| compound | space group | case | theory | electron effective mass m* [mₑ] |
|---|---|---|---|---|
| CdSnO3 | R-3c | - | PBEsol | 0.14 |
| C10H8N2S2 | P2_1/c | at a pressure of 3 GPa | HISS | 1.02 |
| C5H5NO3S | P21/c | - | HSE06+D3 | 2.16 |
| CsLaPbF6 | P321 | ordered P3 structure with 40% unlike-atom pairs | TASK | 1.03 |